First-principles data

- CuNbVO6 (P1): PBEsol+SOC (remark: doubtful: the cell and its end members may not have kept one structure) energy of mixing from CuV2O6 and CuNb2O6 in the P-1 structure 33.65 meV/atom